Simulation summary

We ran r²SCAN+rVV10 on Pca2_1 HfO₂ with 12.5 cat.% Y filling consecutive cation layers one by one along the a axis and compensating V_O on 3.12% of O sites (no external stress, supercell composition Hf₂₈Y₄O₆₂) and found that its effective coordination number around Y is 6.3, its mean bond length at Y sites is 2.268 Å, its effective coordination number around Hf is 6.6, its mean bond length at Hf sites is 2.126 Å, its effective coordination number around O is 3.4 and its mean bond length at O sites is 2.136 Å.
When Ga₀.₇₅Sc₀.₂₅N (wurtzite), Al content 8.33% of cation sites (fully relaxed, single Ga₃₂Sc₁₂Al₄N₄₈ SQS, single domain) is calculated with DFT (LDA) (remark: not checked against measurements), the piezoelectric tensor component e33 is 1.68 C m⁻², the piezoelectric tensor component e31 is -0.58 C m⁻², the piezoelectric tensor component e15 is -0.29 C m⁻² and the effective thin-film piezoelectric coefficient e31,f is -1.38 C m⁻².
We ran LAK on r²SCAN geometries on an O atom (bonded to 1 In, 1 Ga and 2 Zn; 2.44 Å from the defect) at an O vacancy holding two H (charge 0; as two H on metals; the missing O was bonded to 2 In, 1 Ga and 1 Zn; nearest metals Ga at 1.7 Å, Zn at 2.1 Å, In at 2.5 Å, In at 2.8 Å and Ga at 2.9 Å) in amorphous InGaZnO4 of low density (5.53 g/cm³) (remark: such values missed their lab check; a learned potential made the glass) and found that its oxygen-17 quadrupolar coupling C_Q is -3.09 MHz.
When the Ti + Cu system (two neutral atoms in free space) (lowest electronic state found, classical scattering, repulsive part of the potential, Ti projectile on a stationary Cu target, lab-frame energy) is calculated with scalar-relativistic r²SCAN (remark: not checked against measurements), the nuclear stopping power per unit atomic number density at 175 eV is 273 eV Å², the nuclear stopping power per unit atomic number density at 526 eV is 497 eV Å², the nuclear stopping power per unit atomic number density at 1753 eV is 883 eV Å² and the nuclear stopping power per unit atomic number density at 5260 eV is 1370 eV Å².
When gaseous Te(SH)2 (name: bis(sulfanyl)tellurium) is calculated with ωB97M-V//ωB97X-D3(BJ), the Te 5p character of the orbital vacated on vertical ionization is 90 %, the H 1s character of the orbital vacated on vertical ionization is 4 % and the root-mean-square orbital radius r_rms of the electron removed by vertical ionization is 1.7 Å.
We ran HSE06 on r²SCAN+rVV10 geometries on Hf₀.₅Zr₀.₅O₂:(La,Ta) in the polar Pca2₁ phase, on 6.25% and 6.25% of cation sites respectively (zero stress, single Hf₁₄Zr₁₄La₂Ta₂O₆₄ SQS, homogeneous polarization switching via Pbcm, O ions crossing the cation planes) (remark: not checked against measurements) and found that its polarisation switching barrier is 164.3 meV per formula unit.
We ran DD-r²SCAN on substitutional nickel on the silicon site (NiSi) in zinc-blende Si₀.₅Ge₀.₅ (ordered alloy, total magnetic moment 1 μB for q = +1 and 2 μB for q = 0) (remark: the same atoms are lower as another defect; the spin is unsure; such values missed their lab check) and found that its energy released on relaxing charge state +1 from the equilibrium geometry of charge state 0 to its own is 0.03 eV, its Huang–Rhys factor in charge state +1, starting from the geometry of charge state 0 is 2.4, its 1D effective phonon energy ħΩ, charge +1, +1/0 CCD is 12 meV, its energy released on relaxing charge state 0 from the equilibrium geometry of charge state +1 to its own is 0.05 eV, its Huang–Rhys factor in charge state 0, starting from the geometry of charge state +1 is 3.6 and its 1D effective phonon energy ħΩ, charge 0, +1/0 CCD is 14 meV.
We ran r²SCAN on r²SCAN+rVV10 geometries on an N atom (bonded to 2 H and N, and to Si of the surface) of intact adsorbed N2H4 on Si(100)-(2×1), with one F on each dimer atom (coverage 0.85 per nm²) and found that its Bader effective charge of nitrogen in the ground state is -0.91 e, its final-state Bader charge of N, including the core-hole charge is -1.03 e and its Bader electron gain ΔN of the adsorbate in response to core ionization (overestimates the transferred charge) is 0.24.